Simulation summary

With r²SCAN, we obtain for Mg3 Sc1 Zr3 [No. 63] a formation enthalpy of -0.04 eV atom⁻¹.
With GGA-PBEsol, we obtain for S1 Se4 Sn6 [No. 5] a formation enthalpy of -0.33 eV atom⁻¹.
Calculations on Co2 Mn4 Pt3 [No. 12] with GGA-PBEsol yield a formation enthalpy of -0.01 eV atom⁻¹.
With MACE-MPA-0 (machine-learned potential), we obtain for Ba1 Nb1 O6 Pb1 Ta1 [No. 139] a formation enthalpy of -2.56 eV atom⁻¹.
Calculations on Ga4 S2 Se1 Te1 [No. 6] with r2SCAN+D3(BJ) yield a formation enthalpy of -0.66 eV atom⁻¹.
With MACE-MPA-0 (machine-learned potential), we obtain for Ba3 Cu1 Pd3 [No. 12] a formation enthalpy of -0.43 eV atom⁻¹.
Calculations on Au2 Ca2 Ga1 Mg3 [No. 8] with HSE (remark: doubtful: it includes the strain energy of another functional's geometry) yield a formation enthalpy of -0.52 eV atom⁻¹.
Calculations on Si2Se [Cmcm] with PET-MAD-S 1.6 (machine-learned potential) (remark: doubtful: it includes the strain energy of another functional's geometry) yield a formation enthalpy of -0.21 eV atom⁻¹.
With GGA-PBEsol, we obtain for Cu1 Li1 O2 Sr1 [No. 115] a formation enthalpy of -1.74 eV atom⁻¹.
Calculations on TaMo10 [C2/m] with PET-MAD-S 1.6 (machine-learned potential) yield a formation enthalpy of -0.05 eV atom⁻¹.
With LDA, we obtain for Al1 Cr1 O2 Zr6 [No. 38] (remark: doubtful: it includes the strain energy of another functional's geometry) a formation enthalpy of -1.32 eV atom⁻¹.
With TM, we obtain for Bi1 Ca1 Rh1 [No. 62] (remark: doubtful: it includes the strain energy of another functional's geometry) a formation enthalpy of -0.55 eV atom⁻¹.